According to HISS, an interstitial Ta atom (Ta_i) in β-N4Si3 (total magnetic moment 1 μB for q = 0 and 0 μB for q = -1, metastable configuration at q = -1) (remark: one charge is never the lowest (negative U); such barriers missed their lab check, and real ones can be far lower) has a classical electron capture barrier at charge 0 from the configuration coordinate diagram of 0.01 eV and a ΔE_b for e⁻ capture (Marcus), initial charge state 0 of 0.01 eV.
According to HISS, Si-site vanadium neighboring C-site Cl in 4H-CSi (on the quasi-cubic site of C and the quasi-cubic site of Si, net spin 3 μB at charge +1 and 2 μB at charge 0) (remark: the spin is unsure; a lower electronic state was found; such barriers missed their lab check, and real ones can be far lower) has a classical electron capture barrier at charge +1 from the configuration coordinate diagram of 0.09 eV and a ΔE_b for e⁻ capture (Marcus), initial charge state +1 of 0.01 eV.
At the DD-r2SCAN level, a vacant Al site (Va_Al) in theta-Al2O3 (Al site with O coordination number 4 and average bond distance 1.77 Å, supercell moment 2 μB for charge -1, 1 μB for charge -2, metastable atomic arrangement for charge -2) (remark: from an extrapolated curve; such barriers missed their lab check, and real ones can be far lower) shows a classical electron capture barrier at charge -1 from the configuration coordinate diagram of 1.89 eV and an E_b,p (classical, CC diagram, q = -2 before capture) of 0.85 eV.
According to HSE06 hybrid DFT, O-site C (C_O) in m-O2Zr (O site type: 3 × Zr at mean 2.09 Å, spin polarization 0 μB at q = +4 and 1 μB at q = +3) (remark: it has rearranged away from the named sites; the host also self-traps holes; such barriers missed their lab check, and real ones can be far lower) has an E_b,p (classical, CC diagram, q = +3 before capture) of 0.38 eV and a hole capture barrier from Marcus theory (initial charge state +3) of 0.37 eV.
At the DD-r2SCAN level, the Cu–La complex (Cu_i–La_Hf) in monoclinic HfO2 (total magnetic moment 0 μB for q = 0 and 1 μB for q = -1, metastable configuration at q = 0) (remark: one charge is never the lowest (negative U); from an extrapolated curve; such barriers missed their lab check, and real ones can be far lower) shows a classical electron capture barrier at charge 0 from the configuration coordinate diagram of 0.01 eV and a ΔE_b for e⁻ capture (Marcus), initial charge state 0 of 0.02 eV.
According to HISS, the P–P complex (P_Ge–P_Ge) in diamond-cubic Ge (total magnetic moment 0 μB for q = +2 and 1 μB for q = +1) (remark: the pair isn't bound at some charges; from an extrapolated curve; such barriers missed their lab check, and real ones can be far lower) has a classical electron capture barrier at charge +2 from the configuration coordinate diagram of 0.09 eV, a ΔE_b for e⁻ capture (Marcus), initial charge state +2 of 0.03 eV and a hole capture barrier from Marcus theory (initial charge state +1) of 0.01 eV.
According to HISS, the vacancy–Ca complex (Va_N–Ca_Al) in wurtzite AlN (space group P6_3mc, No. 186) (total magnetic moment 1 μB for q = -1 and 0 μB for q = -2) (remark: a lower electronic state was found; such barriers missed their lab check, and real ones can be far lower) has a classical electron capture barrier at charge -1 from the configuration coordinate diagram of 0.00 eV and a ΔE_b for e⁻ capture (Marcus), initial charge state -1 of 0.00 eV.
At the r2SCAN meta-GGA level, Cr on La's site in hexagonal La2O3 (space group P-3m1) (net spin 0 μB at charge +3 and 1 μB at charge +2) (remark: from an extrapolated curve; such barriers missed their lab check, and real ones can be far lower) shows a classical electron capture barrier at charge +3 from the configuration coordinate diagram of 1.60 eV.
According to DD-r2SCAN, an interstitial B atom (B_i) in alpha-quartz O2Si (space group P3_221, No. 154) (total magnetic moment 0 μB for q = +3 and 1 μB for q = +2) (remark: one charge is never the lowest (negative U); an unsure charge correction; the carrier changes its orbital on the way; one vibration describes it poorly; such barriers missed their lab check, and real ones can be far lower) has an E_b,p (classical, CC diagram, q = +2 before capture) of 0.38 eV.
At the HSE06 hybrid DFT level, O-site Cl (Cl_O) in cubic O3Y2 (total magnetic moment 1 μB for q = 0 and 2 μB for q = -1) (remark: the carrier changes its orbital on the way; such barriers missed their lab check, and real ones can be far lower) shows a classical electron capture barrier at charge 0 from the configuration coordinate diagram of 0.12 eV.
At the HISS level, Cd-site Zr (Zr_Cd) in zinc blende CdTe (space group F-43m, No. 216) (total magnetic moment 0 μB for q = +2 and 1 μB for q = +1) (remark: such barriers missed their lab check, and real ones can be far lower) shows a classical electron capture barrier at charge +2 from the configuration coordinate diagram of 0.45 eV, a ΔE_b for e⁻ capture (Marcus), initial charge state +2 of 0.44 eV, an E_b,p (classical, CC diagram, q = +1 before capture) of 0.28 eV and a hole capture barrier from Marcus theory (initial charge state +1) of 0.24 eV.
According to HISS, Ga-site Ti (Ti_Ga) in monoclinic Ga2O3 (Ga site type: 6 × O at mean 2.00 Å, spin polarization 0 μB at q = +1 and 1 μB at q = 0) (remark: the host also self-traps holes; such barriers missed their lab check, and real ones can be far lower) has an E_b,p (classical, CC diagram, q = 0 before capture) of 1.64 eV and a hole capture barrier from Marcus theory (initial charge state 0) of 1.37 eV.